Computed values

Ga1 Rh2 V1 (P4/mmm) / r²SCAN / net magnetic moment μ: 0.0 μ_B/atom
Au2 Ba1 Sb2 Y1 (P-3m1) / r2SCAN+rVV10 / reflectance at a wavelength of 450 nm: 43 % / reflectance at a wavelength of 550 nm: 51 % / reflectance at a wavelength of 633 nm: 54 % / reflectance at a wavelength of 650 nm: 53 %
Ge1 Ru1 V2 (Ama2) / r²SCAN / B_0: 221 GPa
Al1 Fe3 Zr2 (P63/mmc) / r²SCAN / logarithmic volume derivative of the magnetic moment: 1.44 / K: 128 GPa